Computed values

[r²SCAN+rVV10] Ru(0001), with a quarter layer of O in hcp hollows (2×2): electron work function = 5.29 eV
[r²SCAN on HSE06 geometries] quartz (SiO₂) [P3₂21, No. 154], interstitial Pt (Ptᵢ), charge +1, spin 1/2, about C2 symmetry, nucleus: Pt with 2 O at 2.05 Å, part of the defect and with the most spin (remark: transition-metal guests' couplings missed their lab check; much of the isotropic part may be the PAW potential's error; the orbital term is left out, and may be large; in a test radical the isotropic part was over 25% off the all-electron value): average of the three principal values of the ¹⁹⁵Pt hyperfine tensor = 7694 MHz
[B2GP-PLYP-D3(BJ)//ωB97X-D3(BJ)] gas-phase dissociative electron attachment e⁻ + Cu(dmap) → Cu + dmap⁻, dmap: 1-dimethylamino-2-propoxo (remark: not checked against measurements): thermodynamic energy threshold E_thr at 0 K = 1.37 eV
[ωB97X-D3(BJ)] gaseous AlH3(py), name: trihydrido(pyridine)aluminium: center–ligand internuclear distance R(Al–H) = 1.604 Å, Al–N distance = 2.037 Å, θ_min(H–Al–H) = 116 deg, widest angle at aluminum between two Al–H bonds = 118 deg, smallest H–Al–N bond angle = 100 deg, maximum H-Al-N angle = 101 deg
[r²SCAN ΔSCF on HSE06 geometries] Hf₀.₅Zr₀.₅O₂/SiO₂/Si(001), O atom (bonded to 2 Si at 1.59 to 1.67 Å with an angle of 139°; 3.5 Å from the defect's centre; 0.8 Å into the amorphous SiO2 from the Si/SiO2 interface at the channel's lower face) at a Si dangling bond (backed by three Si) (charge -1; 0.4 Å into the Si from the Si/SiO2 interface at the channel's lower face) in a stack (remark: atoms' shifts narrowly missed their lab check; one small model of the interface): ΔBE (O 1s, same atom, with defect minus without) = -0.46 eV
[ωB97M-V/SMD//B3LYP-D4] first transition state in the aqueous cleavage of the Si-H bond of Si(BH3⁻)(SiH3)(OH)-H (a cluster model of silicon with boron) by OH⁻, 3 further explicit waters, etchant at 1 mol/L, associative path; at this point: Si-O forms (remark: continuum solvation is poor at so high a charge): bond order (Wiberg) of the Si–H linkage to the departing fragment = 0.90, charge of the central Si in Knizia's intrinsic atomic orbital scheme = 0.79 e, partial charge on the leaving hydrogen from intrinsic atomic orbital analysis = -0.20 e, WBI(Si–O, forming) = 0.26
[r²SCAN+rVV10] chromium-doped HfO₂, monoclinic P21/c polymorph, 18.8% cation-site substitution, 4.69% of O sites vacant as compensation, zero pressure, one Hf₂₆Cr₆O₆₁ SQS: Z*(Cr), mean = 3.22 e, Z*(Hf), mean = 5.15 e, Z*(O), mean = -2.51 e
[PBEsol on rescaled r²SCAN geometries] TaN [P6̄m2, No. 187], He diffusing interstitially (remark: not checked against measurements): migration energy Em along [001] excluding zero-point energy = 1.02 eV, energy barrier for [001] diffusion with zero-point vibrational energy from r2SCAN = 0.95 eV
[r²SCAN-D4//ωB97X-D3(BJ)] gas-phase dissociative ionization e⁻ + TeHEt → TeH + C2H5⁺ + 2 e⁻ (remark: not checked against measurements): thermodynamic energy threshold E_thr at 0 K = 10.22 eV
[r²SCAN-D4/SMD//B3LYP-D4] the aqueous oxidation of the Ge-Si bond of GeH(GeH3)2-SiH3 (a cluster model of SiGe) by HO2⁻, 3 further explicit waters, etchant at 1 mol/L, multistep oxidation (remark: this method missed its lab check; ωB97M-V's barriers for Ge and SiGe are far above those from measured etch rates): overall free-energy barrier ΔG‡ (25 °C, largest climb from the reactants or any earlier minimum) = 34.4 kJ/mol, decadic logarithm of the Eyring–Polanyi rate per bond in s⁻¹ at 25 °C with etchant at 1 mol dm⁻³ = 6.8
[ωB97M-V/SMD//B3LYP-D4] aqueous-phase Si–O bond cleavage by H2O, aided by H₃PO₄, in the SiO_xN_y model cluster SiF₃-OSi(NH₂)₃, associative attack at 1 molar etchant, with 3 more water molecules included explicitly (remark: this method missed its lab check): ΔG(separated reactants → reactant complex) at 25 °C = 4.1 kJ/mol, ΔG of the first intermediate (adduct) vs. separated reactants at 25 °C = -8.6 kJ/mol, G(TS2) − ΣG(isolated reactants) for the Si–O bond-forming step at 25 °C = 7.1 kJ/mol, free energy of intermediate 2 (an adduct) with respect to the isolated reactants at 25 °C = -23.6 kJ/mol, free energy of adduct intermediate IM3 with respect to the isolated reactants at 25 °C = -24.7 kJ/mol, ΔG(separated reactants → adduct Int4) at 25 °C = 1.5 kJ/mol
[HSE06 hybrid DFT] Cl-doped amorphous In-Zn-O (one Cl_O, In:Zn = 1:3), at an O site with original bond lengths of 1.98, 2.03 and 2.04 Å (Zn–O) and 2.06 Å (In–O) (remark: a learned potential made the glass; not checked against measurements; one site in one model): incorporation energy of ½Cl₂ into the O vacancy (initial charge 0, final charge +1, Fermi energy at the CBM, negative if exothermic) = -1.40 eV, incorporation energy of ½Cl₂ into the O vacancy (initial charge +2, final charge +1, Fermi energy at the CBM, negative if exothermic) = -0.76 eV
[r²SCAN+rVV10//rev-vdW-DF2] SiBrI adsorbed on Si-terminated hexagonal MoSi2(10-11) (remark: the same calculation in rev-vdW-DF2 missed its lab check; the surface itself rearranges; some starts fell apart, so it may be short-lived): formation energy ΔEf with respect to gaseous HBr, SiH₄, HI and H₂ = -2.84 eV
[HSE06 on r²SCAN geometries (VASP)] GaP [F4̄3m, No. 216], substitutional C solute on the P site at a coherent (111) twin boundary, polar rotation twin boundary, defect charge -1, with respect to the same defect in the bulk on the lower-energy side (remark: not checked against measurements; uncertain by about 0.005 eV from the potential step across the fault): relative energy of the site with local hexagonal stacking 1.2 Å from the fault midplane on the cation-face side = 0.033 eV, relative energy of the site in a cubic-stacked layer 2.0 Å from the fault centre towards the anion-terminated face = 0.017 eV, relative energy of the site in a cubic-stacked layer 5.1 Å from the fault centre towards the anion-terminated face = 0.001 eV
[r2SCAN meta-GGA] Al₃Sc [Pm3̄m, No. 221], freestanding 1.18 nm thick membrane with (111) surface orientation, made, thickness: 5 atomic layers, top-side adsorbate: ordered H at 3.5 atoms/nm², temperature: 300 K, transport direction: [101̄], partitioning: atomic-sphere projection: relative contribution of adsorbed hydrogen to the ballistic conductance = 0.5 %, fraction of the ballistic conductance carried by layer 1 from the top (Al/Sc) = 21.0 %, fraction of the ballistic conductance carried by layer 2 from the top (Al/Sc) = 20.9 %, fraction of the ballistic conductance carried by layer 3 from the top (Al/Sc) = 16.6 %, fraction of the ballistic conductance carried by layer 4 from the top (Al/Sc) = 19.0 %, fraction of the ballistic conductance carried by layer 5 from the top (Al/Sc) = 22.0 %
[ωB97M-V//ωB97X-D3(BJ)] gaseous GeMe3(O2CH), name: (formato)trimethylgermane: cation relaxation energy (E_relaxed − E_neutral geometry) = -1.13 eV
[r²SCAN+rVV10] free-standing (001) slab of antipolar orthorhombic (Pbca) Hf₀.₅Zr₀.₅O₂ with 6 cation layers, cations ordered in alternating Hf and Zr planes, 2 H₂O added to each face of the 53 Å² surface cell, Miller indices for a 10.0 × 5.2 × 5.1 Å cell (remark: not checked against measurements): cation layer 1–2 spacing (surface layer = 1, avg. of both sides) = 2.468 Å, cation layer 2–3 spacing (surface layer = 1, avg. of both sides) = 2.529 Å, cation layer 3–4 spacing (surface layer = 1, avg. of both sides) = 2.524 Å
[r²SCAN+rVV10] fluorinated m-ZrO₂(1̄11), F areal density 18.0 × 10¹⁴ cm⁻², etch step *ZrF5 + *O + HF(g) + H2O(g) → *ZrF5-F + *O-H + H2O(g) (HF splitting its H-F bond over ZrF5 and O, with H2O as the proton's relay), surface area of 1.33 nm² per cell (remark: other bonds change too; the saddle covers only a later part of the step; the saddle may be that of another motion; the surface is metastable, as it has a lower form): zirconium-fluorine distance in the transition-state geometry, for the bond that forms = 1.91 Å, O-H distance at the transition state (a bond that the reaction forms, shorter of two) = 0.96 Å, O-H distance at the transition state (a bond that the reaction forms, longer of two) = 1.03 Å, F-H separation at the saddle point (bond broken in the reaction) = 3.22 Å, O-H separation at the saddle point (bond broken in the reaction) = 1.52 Å, ω_imag at the TS, lower bound on its absolute value = 59 cm-1
[HSE06-D3//r²SCAN+rVV10] AlMe3 adsorbed on GaN(10-10), with one NH2 on each top Ga and one H on each top N, associative (non-dissociative) adsorption at 1.01 nm⁻² (remark: not checked against measurements; counts from the monomer, though the vapour can be largely dimers): E_ads (negative for stable adsorption) = -1.63 eV
[ωB97X-D3(BJ)] gas-phase reaction MoOF4 + Si(NH2)3 → MoF4 + Si(O)(NH2)3, second reactant: a molecular model of a K centre, which is a threefold Si with an unpaired electron; surface modeled: silicon nitride (remark: the pair has a much lower bound form, so the molecule may stay on the site instead): entropy change of the reaction at 298 K and 1 bar = 29.9 J/(mol K), ZPE contribution to the enthalpy of reaction = -4.4 kJ/mol
[r2SCAN meta-GGA] Ga₂O₃ in the amorphous state, Ga atom (bonded to 5 O; 3.58 Å from the defect) at an O vacancy holding one H (charge +1; as H on metal; the missing O was bonded to 3 Ga; nearest metals Ga at 1.7 Å, Ga at 2.5 Å, Ga at 2.6 Å, Ga at 3.6 Å and Ga at 3.6 Å) (remark: such values missed their lab check; a learned potential made the glass; includes a lasting rearrangement of the glass): ⁷¹Ga C_Q = -17.0 MHz, electric-field-gradient (EFG) asymmetry η = 0.84
[r²SCAN+rVV10] wurtzite Zn0.67Mg0.33O with S on 4.17% of the anion sites, stress-free, one quasi-random Zn32Mg16O46S2 cell (remark: not checked against measurements): lattice parameter a = 3.262 Å, c = 5.194 Å
[r2SCAN meta-GGA] amorphous mixed oxide of indium, gallium and zinc in the atomic proportions 4:1:1, O atom (bonded to 3 In and 1 Zn at 2.06 to 2.20 Å), defect-free quenched configuration #3 (remark: such values missed their lab check; a learned potential made the glass): C_Q(¹⁷O) = 2.96 MHz, electric-field-gradient (EFG) asymmetry η = 0.45
[LAK ΔSCF on r²SCAN geometries] InGaZnO₄ in the amorphous state, In atom (neighbours O at 2.11, 2.12, 2.16, 2.18, 2.30 and 2.41 Å; nearest metal Ga at 3.00 Å; 2.46 Å from the defect) at interstitial H (charge +1; as a hydroxyl; nearest metals Zn at 2.3 Å, Zn at 2.5 Å, In at 2.5 Å, In at 2.6 Å and In at 2.8 Å) (remark: not checked against measurements; a learned potential made the glass; without the cell's charged background, about 0.2 eV higher per unit of positive charge): In 3d chemical shift in binding energy, referenced to the average of all In sites in the defect-free film = -0.22 eV
[ωB97X-D3(BJ)] gas-phase reaction Ru(C6H6)(chd) + Si(O)(OSiH3)3 → Ru(cyclo[CH2CHCHCHCHCH])(C6H6) + Si(OH)(OSiH3)3, second reactant: a molecular model of a non-bridging oxygen, which is an Si-O radical; surface modeled: silica; chd: 1,3-cyclohexadiene: length of the reacting C–H bond in the first reactant = 1.10 Å, C–H Mayer bond order in the first reactant (reacting bond) = 0.94, Hirshfeld charge of Ru in the first reactant = 0.32 e, Hirshfeld atomic charge of the carbon at the reaction centre in the first reactant = -0.08 e
[DFT (PBEsol)] polar orthorhombic (Pca21) ZrO2 with Ge on 6.25% of the cation sites, with the dopants filling adjacent cation planes in turn, normal to the polar phase's b axis, stress-free, Zr30Ge2O64 cell, uniform polarization reversal with oxygen crossing the cation planes, through Pbcm (remark: not checked against measurements): switching barrier Eb = 178.1 meV per formula unit, relative energy of the reversed state (initial state = 0, dopants not redistributed) = 15.4 meV per formula unit, Ps along c (ΔP/2) = 75.0 μC cm⁻²
[r2SCAN meta-GGA] monolayer of WSe2, recoil ejection of Se from the surface, kick along the outward normal to the Se atom, which has 3 Se-W bonds to the surface and is outermost, 1.51 nm² cell at 0 K: mean length of its Se-W bonds to the surface (before the kick) = 2.53 Å, Bader charge on the kicked Se atom before the kick = -0.50 e, average Bader charge on the bonded W neighbours prior to recoil = 0.99 e
[rev-vdW-DF2//r²SCAN+rVV10] clean (111) facet of Cu, butylsilane adsorbed, A = 0.88 nm² per cell (remark: this method missed its lab check on desorption): molecular ΔE_ads (negative for binding) = -0.52 eV
[ωB97M-V//PBE0-D3(BJ)] gaseous Ru(EtCp)Me(CO)2: electronic ground-state spin multiplicity = 1
[ωB97X-D3(BJ)] gaseous MoO(SiH3O)(SiH3)F2: μ_tot = 3.47 D
[r²SCAN + a Boltzmann size-effect model] breithauptite (NiSb) [P6₃/mmc, No. 194], monocrystalline with (101̄0) top facet, current flow in the plane of that facet and normal to [1̄21̄0], zero surface specularity (remark: not checked against measurements; its bulk resistivity comes from a calculation that missed its lab check): electrical resistivity at T = 295 K for a square cross-section interconnect line with 5 nm width = 34.6 micro-ohm cm, electrical resistivity at T = 295 K for a square cross-section interconnect line with 10 nm width = 22.3 micro-ohm cm, electrical resistivity at T = 295 K for a square cross-section interconnect line with 20 nm width = 15.6 micro-ohm cm
[r²SCAN+rVV10] Ni adatom on free-standing single-layer 1H-MoS₂ under 6% biaxial tensile strain, with one S vacancy in the top face and one in the bottom face as close as possible (remark: this method missed its lab check; the saddle is unconfirmed; a lower path may be missing): ETS (through-sheet penetration, free atom = 0) = -5.12 eV, energy relative to bulk Ni at the transition state for passing through = -0.28 eV, energy relative to an adatom on the pristine sheet at the transition state for passing through = -1.56 eV